CoSi2 (cobalt disilicide) in Fm-3m, cubic, cleavage along a (111) plane doped with W at Co sites, fluorite (C1) structure, 2.05 W atoms/nm², i.e. 1 per 4 primitive cells of the cleavage plane, no net charge in the cell, fracture between atomic planes separated by 1.53 Å, both surfaces terminated by Si; DFT (r2SCAN) (remark: not checked against measurements); change in unrelaxed cleavage energy per W atom with respect to the pristine crystal: -0.35 eV; critical cleavage stress σ_c for rigid separation: 29.4 GPa; relative change in maximum cleavage stress compared with the pristine crystal: -4.5 %
Mo in Im-3m, cleavage through a sheet of W on Mo sites in the (100) plane, 2.52 W per nm² or 1 per 4 primitive cells of the plane, neutral cell, cut between atomic planes 1.58 Å apart; DFT (r2SCAN) (remark: not checked against measurements; r2SCAN probably overstates the clean faces' magnetism); change in unrelaxed cleavage energy per W atom with respect to the pristine crystal: 0.54 eV; critical cleavage stress σ_c for rigid separation: 44.3 GPa; relative change in maximum cleavage stress compared with the pristine crystal: 3.3 %